crystal & symmetry & functional & result \\
\hline
MgNi2In2 & Pmmn & DFT-r2SCAN & elastic stiffness constant C11 168 GPa; elastic stiffness constant C12 50.2 GPa; elastic stiffness constant C13 78.5 GPa; elastic stiffness constant C22 152 GPa; elastic stiffness constant C23 61.2 GPa; elastic stiffness constant C33 156 GPa \\
C14H14CdN2O5 & P-1 & r²SCAN+rVV10 & bulk modulus K 19 GPa \\
Sr2Pt3Zn5 & Ibam & DFT-r2SCAN & electronic DOS at the Fermi energy 0.43 per eV per atom \\
trigonal Zr2PdZn6 & P-3m1 & DFT-r2SCAN & bulk modulus K 118 GPa \\
rhombohedral Pt2CuAg & R-3m & DFT-r2SCAN & product of resistivity and electron mean free path along the least favourable axis 16.0 ×10⁻¹⁶ Ω m² \\
MgNi2Al & Fm-3m & DFT-r2SCAN & ε2 at 3 eV excluding the intraband (Drude) term 9.1; ε2 at 5 eV excluding the intraband (Drude) term 6.2 \\
monoclinic SrF3 & P21/m & DFT-r2SCAN & fluorine 2p occupation number per atom 5.5; normalized first moment of the occupied F 2p projected density of states about the VBM -1.18 eV \\
orthorhombic TlVO(SO4)2 & P212121 & DFT-r2SCAN & elastic stiffness constant C44 11.1 GPa; elastic stiffness constant C55 26.3 GPa; elastic stiffness constant C66 19.1 GPa \\